First-principles data

r2SCAN+rVV10 shifted to the HSE06 gap gives La3PuRb4Se8 (R-3m) a refractive index at long wavelengths of 2.13, an electronic permittivity of 4.53, a refractive index at 589 nm of 2.22, a birefringence at long wavelengths of 0.120, a birefringence at 589 nm of 0.152 and an onset of direct absorption at 1 per μm of 2.79 eV.
r²SCAN gives NiCu2 (Cmcm) a mean interband ε2 from 800 to 2500 nm of 42.
r2SCAN+U gives MnO6Sr2Ta (C2/m) a nearest neighbours (Mn–O) of 1.91 Å, a nearest neighbours (Ta–O) of 1.92 Å and a nearest neighbours (Sr–O) of 2.52 Å.
r2SCAN+U shifted to the HSE06 gap predicts that AsCoNaO4 (R-3) has a refractive index at 589 nm (across c) of 1.75 and a refractive index at 589 nm (along c) of 1.73.
r²SCAN gives Al5Fe6Nb (Immm) a bulk modulus of 110 GPa.
r²SCAN gives KAlF4 (potassium aluminium tetrafluoride) (P21/m) an electrons per atom (filled shells, K 3p) of 6.0, a band centre from the valence band top (filled shells, K 3p) of -9.00 eV, an electrons per atom (filled shells, Al 3p) of 0.5, a band centre from the valence band top (filled shells, Al 3p) of -3.33 eV, an electrons per atom (filled shells, F 2p) of 5.7 and a band centre from the valence band top (filled shells, F 2p) of -1.62 eV.
r²SCAN predicts that Ca2LaMg5 (I4/mmm) has an elastic constant (C11) of 68.2 GPa, an elastic constant (C12) of 1.0 GPa, an elastic constant (C13) of 24.2 GPa, an elastic constant (C33) of 44.3 GPa, an elastic constant (C44) of 25.1 GPa and an elastic constant (C66) of 7.2 GPa.
r2SCAN+rVV10 predicts that In4Br7 (C2/c) has an electron density of states mass of 0.81 m_e, an effective density of conduction states at 300 K of 1.8e+19 per cm³, a distance to the next conduction band of 0.00 eV, a hole mass of 3.9 m_e, a hole density of states mass of 6.1 m_e and an effective density of valence states at 300 K of 3.8e+20 per cm³.